DFT (r2SCAN) predicts that Ta8N (#136) has a ⟨V_Bader⟩(Ta) of 17.4 Å3 and a ⟨V_Bader⟩(N) of 10.1 Å3.
DFT (r2SCAN) gives TiPTe (#71) a ⟨V_Bader⟩(Ti) of 10.2 Å3, a ⟨V_Bader⟩(P) of 21.5 Å3 and a ⟨V_Bader⟩(Te) of 29.1 Å3.
DFT (r2SCAN) predicts that Sr3Mg5Zn6 (Immm) has a ⟨V_Bader⟩(Sr) of 22.2 Å3, a ⟨V_Bader⟩(Mg) of 16.1 Å3 and a ⟨V_Bader⟩(Zn) of 30.8 Å3.
DFT (r2SCAN) predicts that GaCoV6 (#200) has a ⟨V_Bader⟩(V) of 11.6 Å3, a ⟨V_Bader⟩(Co) of 16.3 Å3 and a ⟨V_Bader⟩(Ga) of 16.6 Å3.
r²SCAN+rVV10 predicts that NbAgTl2S4 (#70) has a ⟨V_Bader⟩(Tl) of 30.8 Å3, a ⟨V_Bader⟩(Ag) of 21.0 Å3, a ⟨V_Bader⟩(Nb) of 13.4 Å3 and a ⟨V_Bader⟩(S) of 29.1 Å3.
DFT (r2SCAN) predicts that Ca4Ba5 (#139) has a ⟨V_Bader⟩(Ba) of 51.9 Å3 and a ⟨V_Bader⟩(Ca) of 61.5 Å3.
r²SCAN+rVV10 gives C15H15NO3 (#4) a ⟨V_Bader⟩(C) of 9.2 Å3, a ⟨V_Bader⟩(H) of 6.3 Å3, a ⟨V_Bader⟩(O) of 17.2 Å3 and a ⟨V_Bader⟩(N) of 10.4 Å3.
r²SCAN+rVV10 gives SnBiKS3 (#11) a ⟨V_Bader⟩(K) of 21.5 Å3, a ⟨V_Bader⟩(Bi) of 21.4 Å3, a ⟨V_Bader⟩(Sn) of 28.8 Å3 and a ⟨V_Bader⟩(S) of 31.9 Å3.